Computed values

CH7N7O4 in Pc, +1.2% biaxial strain in the (001) plane by rVV10 (remark: doubtful) → me* 6.69 mₑ
potassium calcium tantalum oxide (K2CaTa2O7) in I4/mmm by HLE17 → me* 0.50 mₑ
Ir4As4TeS3 in R3 by r²SCAN → me* 0.76 mₑ
CB4Cl6O in R3m by rVV10 (remark: doubtful: two programs disagree under rVV10) → me* 2.14 mₑ